First-principles data

a Si dangling bond (backed by two Si and one O) with added OH near the interface of HfSiO4 on Si(001), 0.6 Å into the Si from interface 2, the lower (001) face of Si against HfSiO4 by HSE (remark: one site in one model) → net spin moment, q = 0 0.00 μ_B
single palladium adatom at a close-packed step of Mo(110) by transition-state theory on RPBE with r2SCAN+rVV10's prefactor (remark: the same calculation in r2SCAN+rVV10 missed its lab check on barriers) → periphery-diffusion hopping rate per path along the foot of the step at 25 °C 5.2e+07 s⁻¹, periphery-diffusion hopping rate per path along the foot of the step at 100 °C 4.2e+08 s⁻¹, periphery-diffusion hopping rate per path along the foot of the step at 250 °C 4.7e+09 s⁻¹, periphery-diffusion hopping rate per path along the foot of the step at 400 °C 1.8e+10 s⁻¹